First-principles data

crystal, case, method, highest occupied orbital energy E_HOMO of the unreacted slab (vacuum level at zero) [eV], energy of the slab's lowest unoccupied state relative to the vacuum level before reaction [eV], μz(TS) − μz(initial surface) per cell with z pointing out of the surface [e Å]
"hydroxylated α-cristobalite SiO2(101) (single silanols, 4.9 OH/nm²)", "reaction O-H* + GaCl3 → O-GaCl2* + HCl (first ligand exchange), 1.63 nm² cell", r2SCAN+rVV10, -8.31, -1.59, -0.48